Calculated properties

| compound | symmetry | system | functional | remark | result |
|---|---|---|---|---|---|
| bare (111)-oriented Rh | - | band of the symmetric C-H stretch of CH3 bonded to Al and Rh (one mode per cell) at the reacting site after the step AlMe3 → AlMe2* + Me*, computational cell 1.0 nm² in area | r2SCAN+rVV10 | the product may have lower forms | mean length of the stretching bonds 1.099 Å; Cartesian force constant between the bond's two atoms (along the bond) 28.7 eV/Å² |
| aqueous-phase [Sn(HSO₄)(H₂O)₄]+ | - | roughly square pyramidal, singlet, ligand bound by 1 sulfuryl O, protonated at sulfuryl O; ligand, in any protonation state: sulfate | B3LYP-D4/C-PCM with no outer waters | - | highest harmonic wavenumber 3828 cm-1 |
| Mo₂C | No. 60 | one extra W atom, occupying a Mo site after displacing its Mo atom | r2SCAN meta-GGA | - | Bader charge of W 0.91 e; magnetic moment of W 0 μB; relaxation volume 16.6 Å³; shortest W-C distance 2.08 Å |
| pristine (001) facet of C54-type TiSi₂ | - | surface Si atom (bonded to 2 Si and 3 Ti, and to O and C of the adsorbate; level with the adsorbate-free surface's top heavy atom; one of 2 alike) beside intact adsorbed Mo(CO)6, adsorbate coverage of 0.64 per nm² | PBEsol ΔSCF on r2SCAN+rVV10 geometries | its lab check passed, but had no case like this; the thin slab distorts; the surface is metastable, as it has a lower form; at best metastable, as a reacted form is lower | core-level Si 2p3/2 binding energy (from the Fermi level, calibrated to one measured line) 100.29 eV; core-level Si 2p3/2 binding-energy shift (relative to the substrate's own line) 1.13 eV |
| gas-phase dissociative electron attachment e⁻ + CoCp(PF3) → Co(PF3) + Cp⁻ | - | - | PBE0-D3(BJ)//ωB97X-D3(BJ) | not checked against measurements | thermochemical threshold energy at 0 K 2.32 eV |
| Ni_4 on unpassivated Si(100) p(2×2) (buckled-dimer reconstruction) | - | before reaction with the surface | r2SCAN+rVV10 in VASP | this method missed its lab check; an atom lies within the surface; may include a change of the surface itself; the lowest form lies wholly beneath the top layer; rests on an intact structure that is metastable against reacting with the surface; the flat form may be barely stable, or a saddle; the flat form isn't level | energy of the heaped or upright form less the flat-lying form 1.73 eV |
| cubic Y₂O₃ | - | Zn_Y, charge +1, spin 1, on the Y site with 6 O at a mean 2.28 Å, about C2 symmetry, nucleus: Y with 6 O at 2.23 to 2.36 Å, 2.36 Å from the atom with the most spin, mean of 2 alike | HSE06 hybrid DFT | a lower, rearranged state exists; the isotropic part lacks core polarization | isotropic ⁸⁹Y hyperfine coupling a 2.52 MHz; axial ⁸⁹Y hyperfine coupling b (A∥ = a + 2b) 0.13 MHz |
| 4H-SiC | - | Ruᵢ, overall spin moment 0 μB when the defect charge is 0, 1 μB when it is -1 | r2SCAN meta-GGA | one charge is never the lowest (negative U); such energies were too low in their lab check | vertical emission energy if radiative (electron capture at charge 0) 0.13 eV; vertical photoionization energy (electron release from charge -1) 1.32 eV; vertical emission energy if radiative (hole capture at charge -1) 1.28 eV; vertical photoionization energy (hole release from charge 0) 2.48 eV |